Computed values

Sn$_3$U [P4/mmm, #123], neutral Sn vacancy (VSn) (site 1 of 2), 32-site supercell, μ_U at the U-rich limit by r2SCAN (remark: doubtful: it includes the strain energy of another functional's geometry) → E$_{form}$ 0.28 eV
Ca2Zn4AlGe3 [P-4m2], neutral Ge-on-Al antisite, 40-atom cell, from the pure elements by PET-MAD-S 1.6 (machine-learned potential) → E$_{form}$ 0.15 eV